[DFT (LDA)] ordered W0.5Mo0.5S2 (No. 164): computed smallest direct gap = 1.462 eV [observed: W0.5Mo0.5S2 (alloy, P63/mmc): smallest direct gap 1.86 eV (300 K, A exciton transition energy, exciton binding not added)]
[HSE06@PBE] ordered AlSe0.75S0.25 (No. 156): computed smallest direct gap = 3.061 eV